First-principles data

crystal & symmetry & case & functional & remark & result \\
\hline
Cl at the coincidence interface of Cu(111) with Ti-terminated TiN(111) & - & one solute atom per 0.66 nm², matched at 4:3 surface cells, rotated by 30°, TiN strained by -2.4% and -2.4% & RPBE & the same calculation in r2SCAN missed its lab check; an idealized interface, with no sites tried inside the TiN; the conductor would break within itself first & Δ(2γ_int) per solute atom in the Rice-Wang model, solute on the TiN fracture surface (negative = embrittling) -4.11 eV \\
cubic Ta & Im-3m & step running along the [1-10] direction on the (110) facet, vicinal model: unreconstructed (9 9 -2), single-height steps, terrace width = 14.8 Å & DFT-PBEsol & such dipoles came out smaller than the few measured ones & step dipole moment per repeat unit (positive when it reduces the work function) 0.599 D \\
the gas-phase ion-pair formation e⁻ + MgH(NH2) → Mg(NH2)⁺ + H⁻ + e⁻ & - & - & CCSD(T)//ωB97X-D3(BJ) & not checked against measurements & thermodynamic energy threshold E$_{thr}$ at 0 K 9.35 eV \\
self-trapped holes (a peroxide at charge +2) in amorphous In-Zn oxide (In:Zn = 2:1) & - & on atoms within a few Å of an O site at the top of the valence band, originally bonded to Zn at 1.91 Å, Zn at 2.13 Å, In at 2.14 Å, In at 2.18 Å & DFT-r2SCAN & a learned potential made the glass; not checked against measurements, and a related check on crystals missed; a single hole may be bound too weakly; one site in one model; includes a lasting rearrangement of the glass & transition level ε(+2/+1) measured down from the CBM 0.72 eV; transition level ε(+2/+1) measured from the VBM 0.17 eV \\
bixbyite In2O3 & Ia-3 & Ru on In's site, charge +2, spin 3/2, on the In site with 6 O at a mean 2.18 Å, about S6 symmetry, nucleus: In with 6 O at 2.11 to 2.24 Å, 3.85 Å from the atom with the most spin, mean of 6 alike & DFT-HSE06 & the isotropic part lacks core polarization & ¹¹⁵In isotropic hyperfine constant 2.80 MHz; anisotropic ¹¹⁵In hyperfine interaction constant b (A∥ = a + 2b) 0.68 MHz \\
perovskite CdZrO3 & - & stress-free, space group R3c, pseudocubic axes a ≤ b ≤ c & DFT-PBEsol & - & a-axis length 4.008 Å; lattice parameter b 4.008 Å; lattice parameter c 4.008 Å; volume per f.u. 64.20 Å3 \\
GaF$_3$(01-12) + 1 GaF$_3$ unit & - & reaction Ga(CH3)2* + F* + CH4(g) → Ga(CH3)3* + HF(g) at the added Ga atom (originally bonded to 6 F), A = 2.01 nm² per surface cell & ωB97M-V//r2SCAN+rVV10 & not checked against measurements; a state may be metastable & reaction energy of the ligand uptake step 1.94 eV \\
gas-phase oxidative addition MoCp2 + SiH4 → MoH(SiH3)Cp2 & - & - & transition-state theory with Eckart tunneling on PBE0-D3(BJ)//ωB97X-D3(BJ) & the same calculation in ωB97M-V missed its lab check on rates; spin-contaminated; needs a change of spin, so may be far slower; may be far slower at low pressure & log10 of the HPL rate coefficient (cm³ molecule⁻¹ s⁻¹) on the singlet PES at 100 °C -17.7; log10 of the HPL rate coefficient (cm³ molecule⁻¹ s⁻¹) on the singlet PES at 200 °C -16.7; log10 of the HPL rate coefficient (cm³ molecule⁻¹ s⁻¹) on the singlet PES at 300 °C -16.0; log10 of the HPL rate coefficient (cm³ molecule⁻¹ s⁻¹) on the singlet PES at 400 °C -15.5 \\
alpha-quartz SiO2 & P3221 & B on Si's site next to interstitial H, net spin 1 μB at charge +1 and 0 μB at charge 0 & DFT-HSE06 & - & transition level ε(+1/0) measured from the VBM 0.13 eV; donor ionization energy (+1/0) 7.69 eV \\
amorphous In-Ga-Zn oxide (In:Ga:Zn = 2:2:1) & - & Ga atom (bonded to 5 O; 2.53 Å from the defect) at interstitial H (charge +1; as a hydroxyl; nearest metals Ga at 2.2 Å, Ga at 2.5 Å, Ga at 2.7 Å, In at 2.8 Å and Ga at 3.3 Å) & LAK on r2SCAN geometries & such values missed their lab check; a learned potential made the glass; the sign means little, as η is near 1 & ⁷¹Ga quadrupolar coupling constant C_Q 11.4 MHz \\
the reaction NH2N* → NHN* + H* on N-terminated ε-TaN(10-11) & - & - & optB88-vdW//rev-vdW-DF2 & not checked against measurements & reaction energy at infinite separation of the adsorbed species -1.19 eV \\
amorphous multicomponent oxide with In, Ga and Zn cations in a mole ratio of 2:1:2 & - & O atom (bonded to 2 In and 2 Zn; 2.80 Å from the defect) (the higher in coupling of 2 such) at an O vacancy (charge +2; the missing O was bonded to 1 Ga and 3 Zn; nearest metals Ga at 1.8 Å, Zn at 2.0 Å, Zn at 2.2 Å, Zn at 2.7 Å and In at 3.6 Å) & DFT-r2SCAN & such values missed their lab check; a learned potential made the glass & oxygen-17 quadrupolar coupling C_Q 3.47 MHz; quadrupolar asymmetry 0.27 \\
amorphous InGaZnO4 with 6.9 OH per nm² & - & Cl atom (bonded to Ga of the surface) of reacted SiH2Cl2 (split into ClH2Si (on O) and Cl (on Ga)), coverage 0.86 per nm² & PBEsol ΔSCF on r2SCAN+rVV10 geometries & not checked against measurements; one small patch, and a learned potential made the glass; the surface is metastable, as it has a lower form; other products may be lower & Cl 2p3/2 core-electron binding energy shift (ΔCEBE) relative to Cl bound to Si in an isolated SiH$_2$Cl$_2$ molecule -2.97 eV \\
InF$_3$ bulk & R-3c & etch reaction InF3(s) + TMEDA(g) → InF3(TMEDA)(g) (TMEDA = tetramethylethylenediamine) & HSE06-D3(BJ)//r2SCAN+rVV10 & only r2SCAN+rVV10 has a lab check's verdict & net reaction energy per atom removed 1.02 eV \\
Pd3Bi2S2 & I213 & r2SCAN structure & DFT-PBEsol & - & v$_F$ (Fermi-surface average) 6.50 ×10⁵ m/s \\
symmetric tilt boundary on the (20-25) plane of hcp ruthenium, rotation axis [1-210] & - & - & r2SCAN + Landauer transport & this method missed its lab check; may not be converged & RA product 0.455 fΩ m²; mean electron reflectivity 44.4 %; areal Landauer conductance 0.9752 ×10¹⁵ S/m² \\
S substituting for Al at the metastable form of the coincidence interface of Al-terminated θ-CuAl2(001) with N-terminated WC-type TaN(0001) & - & one solute atom per 1.08 nm², matched at 3:15 surface cells, rotated by 15°, TaN strained by 0.1% and -3.7% & DFT-r2SCAN & not checked against measurements; an idealized interface, with no sites tried inside the TaN; the clean interface may be only metastable; a lower structure may exist & lowest segregation energy, referenced to a substitutional site in bulk CuAl$_2$ (negative values favour segregation) -1.00 eV \\
La,Ge-codoped polar orthorhombic (Pca2_1) ZrO$_2$ with La on 12.5% and Ge on 6.25% of the cation sites and compensating vacancies on 3.12% of the O sites & - & unstressed, disorder represented by a single Zr$_{26}$La$_4$Ge$_2$O$_{62}$ quasirandom cell & r2SCAN+rVV10 & the polar phase is strongly distorted; a more distorted form of the stress-free polar phase is lower & average AIM (Bader) charge of La 2.16 e; average AIM (Bader) charge of Zr 2.68 e; average AIM (Bader) charge of Ge 2.46 e; average AIM (Bader) charge of O -1.34 e \\
gas-phase reaction BiMe2(NH2) → BiMe2 + NH2 & - & - & PBE0-D3(BJ) & not checked against measurements & BDE_298 228.1 kJ mol⁻¹; entropy change of the reaction at 298 K and 1 bar 146 J/(mol K) \\
amorphous Si3N4 with 4.3 NH2 and 4.3 NH per nm² & - & F atom (bonded to Si; F-Si 1.60 Å; one of 3 alike) of intact adsorbed SiF4, coverage 0.86 per nm² & HSE06 ΔSCF on r2SCAN+rVV10 geometries & its lab check passed, but had no case like this; one small patch, and a learned potential made the glass; the surface is metastable, as it has a lower form; at best metastable, as a reacted form is lower & E$_B$(F 1s) (adsorbate-free surface E$_{vac}$ = 0, calibrated to one experimental line) 690.45 eV \\
amorphous multicomponent oxide with In, Ga and Zn cations in a mole ratio of 5:1:3 & - & O atom (bonded to 1 In and 3 Zn; 2.88 Å from the defect) at an O vacancy (charge 0; the missing O was bonded to 2 In and 2 Zn; nearest metals In at 1.4 Å, Zn at 1.8 Å, Zn at 2.6 Å, In at 2.6 Å and Zn at 3.1 Å) & DFT-r2SCAN & not checked against measurements; a learned potential made the glass; with the core hole its sign may differ & initial-state oxygen 1s core-electron binding energy minus its mean value in the film without defects 0.33 eV; initial-state O 1s core-level shift (CLS) from the same atom's binding energy in the pristine structure 0.19 eV \\
gas-phase electron-impact dissociative ionization NbOF + e⁻ → F⁺ + NbO + 2e⁻ & - & - & PBE0-D3(BJ)//ωB97X-D3(BJ) & not checked against measurements & thermodynamic energy threshold E$_{thr}$ at 0 K 23.06 eV \\
bare InP (110) substrate & - & surface In atom (bonded to 3 P, and to F of the adsorbate; 0.3 Å below the adsorbate-free surface's top heavy atom) beside reacted XeF2 (split into Xe (with no bond to the surface), F (on P) and F (on In)), at a coverage of 0.68/nm² & r2SCAN on r2SCAN+rVV10 geometries & other products may be lower & ground-state QTAIM charge of In 1.20 e; net Bader charge of the core-ionized indium atom, core-hole charge included 1.40 e \\
reaction [Pd(C$_3$H$_4$N$_2$)(H$_2$O)$_3$]²⁺ ⇌ [Pd(C$_3$H$_4$N$_2$)(OH)(H$_2$O)$_2$]⁺ + H⁺ in aqueous solution & - & ligand, in any protonation state: imidazole & ωB97M-V/SMD//B3LYP-D4 with no outer waters and a literature proton hydration energy & this method missed its lab check; the method's mean absolute error on like measurements is 4.1 log units & acid dissociation constant (pKa) at 25 °C -1.0; Δ$_r$G° at 25 °C -5.7 kJ mol⁻¹ \\
SiHCl$_3$* → SiHCl$_2$* + Cl* on Co/Si-terminated CoSi$_2$(110) & - & - & rev-vdW-DF2 & it probably has a faster way to split & Si-Cl separation at the saddle point for the dissociating bond 2.15 Å; rigid-slab imaginary frequency at the first-order saddle point, given as a positive number 90 1/cm; net Bader charge of the adsorbate at the transition state -0.20 e; ZPE difference between transition state and initial state -0.03 eV \\
the aqueous cleavage of the Ga-P bond of GaCl2(H2O)-PH2 (a cluster model of GaP) by HCl & - & 3 further explicit waters, etchant at 1 mol/L, its parts already together, a path on which the metal first binds the new group & ωB97M-V/C-PCM//B3LYP-D4 & this method missed its lab check; the change with temperature is unreliable; the metal has fewer neighbors than in many solids, so may react far more easily than its film; the metal may hold too few waters; ωB97M-V's barriers on metals are below measured ones & log10 of the reaction rate per bond in 1/s from the Eyring equation at 80 °C with the preassociated etchant complex at 1 M 6.2 \\
two-layer SnSe$_2$ in antiparallel alignment with one layer translated half the way from AbC AcB to AbC BaC stacking & - & compressive normal stress of 2 GPa across the layers, letters run bottom to top, capital letters denote anions & HSE06-D3(BJ) on r2SCAN+rVV10 geometries & not checked against measurements; sensitive to the layer spacing, which this method didn't relax & enthalpy relative to the AbC AcB stacking configuration 54.80 meV per unit cell \\
vapor-phase elimination of atomic Cl from AlCl2(NH3) to give AlCl(NH3) & - & - & ωB97M-V//ωB97X-D3(BJ) & not checked against measurements & BDE at 0 K 3.54 eV \\
CHC* dissociation into CH* and C* on the Al/Rh-terminated RhAl(110) surface & - & - & optB88-vdW//rev-vdW-DF2 & not checked against measurements & reaction energy at infinite separation of the adsorbed species 1.45 eV \\
the reaction CH2CHC(O)CHCHCCH* + O* → CHCHC(O)CHCHCCH* + OH* on Mo(110) & - & - & r2SCAN+rVV10//rev-vdW-DF2 & the same calculation in rev-vdW-DF2 missed its lab check & activation energy E$_a$ (reference: reactants adsorbed separately) 1.51 eV \\
silicon monovacancy near the interface of HfO$_2$ with the (001) face of silicon & - & on the Si side, 3.1 Å from interface 1 (HfO$_2$ on the top (001) face of Si), site with 4 Si nearest neighbors & DFT-HSE06 & one site in one model; includes a wider rearrangement of the stack; the carrier is trapped on other atoms nearby; this method missed its lab check; includes rebonding & ε$_{vert}$(0→+1) − E$_V$(Si) 0.44 eV; lattice relaxation energy following the vertical 0 → +1 transition 0.33 eV; configuration-coordinate difference ΔQ between the +1 and 0 charge states 8.6 amu^½ Å \\
otherwise H-terminated Si(001)-2×1 & - & band of the antisymmetric deformation of GeH3 bonded to Ge (2 modes per cell) at the reacting site after the step GeH4(g) → GeH3* + H* (at the two atoms of one dimer (bare Ge and bare Ge)), A$_{cell}$ = 2.4 nm² & DFT-PBEsol & not checked against measurements; the product may have lower forms & IR band intensity per simulation cell (electric field along the surface normal) 3.3 km/mol \\